First-principles data

3-atom Ta cluster on the β-Si3N4(10-10) surface terminated by 4.5 NH2 and 4.5 NH per nm², most stable configuration found, no reaction with the surface by GGA-PBEsol (remark: the same calculation in r2SCAN+rVV10 missed its lab check; may include a change of the surface itself; rests on an intact structure that is metastable against reacting with the surface; the flat form isn't level) → detachment energy of one atom to an isolated adatom 5.40 eV
a 3-atom Mn cluster on bare InP(110), lowest form found, unreacted with the surface by GGA-PBEsol (remark: the same calculation in r2SCAN+rVV10 missed its lab check; an atom lies within the surface; includes a change of depth between the clusters; the intact adatom is only metastable; rests on an intact structure that is metastable against reacting with the surface; the flat form isn't level) → detachment energy of one atom to an isolated adatom 1.01 eV